We ran PBE on RhCo [P-6m2] and found that its E_f is 0.04 eV/atom.
When ordered PbZr0.5Ti0.5O3 [P4/mmm] is calculated with r2SCAN (remark: doubtful: it includes the strain energy of another functional's geometry), the E_f is -2.64 eV/atom.